r2SCAN gives IrNi2AgO6 in R3, No. 146 (remark: doubtful) a density of states within about 0.4 eV of the Fermi energy of 0.565 states/eV per atom, a spin polarization P close to the Fermi level of 5.22 % and a maximum site-projected spin moment of 1.437 μ_B.